Computed values

ordered KCl0.5Br0.5 [C2/m], [100]–[010] shear strain: +4.5% by DFT-PBEsol => electron effective mass m* 0.40 m_0
K1 La1 O6 Sn2 [P4/mmm] by DFT-PBEsol => electron effective mass m* 0.21 m_0
Sc2 Se4 Zn1 [I-42m] by DFT (LDA) => electron effective mass m* 1.44 m_0
N2 Si1 Zn1 [R-3m] by PBE+D3 => electron effective mass m* 0.43 m_0
ordered In0.75Al0.25P [Amm2] by DFT-PBE => electron effective mass m* 0.08 m_0
LuTaCl8 [P2] by DFT-PBEsol (remark: doubtful) => electron effective mass m* 2.20 m_0
Al1 Br1 Cu1 I3 [Cm], at a pressure of 0.5 GPa by DFT (LDA) => electron effective mass m* 0.56 m_0
O3 Pb1 Si1 [Pm-3m], -0.8% biaxial strain parallel to (111) by DFT-PBE => electron effective mass m* 0.29 m_0
Ge1 O8 Si2 Zr1 [P3m1], lattice fixed to that of TiGeSi2O8 by DFT-PBEsol => electron effective mass m* 0.68 m_0
Ba2 O6 Sn1 Ti1 [Amm2] by DFT-r2SCAN => electron effective mass m* 0.45 m_0
TiSiO4 [P2] by DFT-PBEsol => electron effective mass m* 1.72 m_0
ordered Ge0.5Si0.5O2 [Fmmm], at a pressure of 4 GPa by DFT (LDA) => electron effective mass m* 0.56 m_0
O5 W1 Zr1 [Pmn21] by DFT (LDA) => electron effective mass m* 0.60 m_0
MgLaLuO4 [I4mm], at 12 GPa by DFT-r2SCAN => electron effective mass m* 0.53 m_0
F4 Pb1 Sr1 [R-3m], -2% biaxial strain parallel to (0001) by DFT-PBE => electron effective mass m* 0.61 m_0
KInTe2 [I4/mcm], +4.5% biaxial strain in the (110) plane by DFT-PBE => electron effective mass m* 0.36 m_0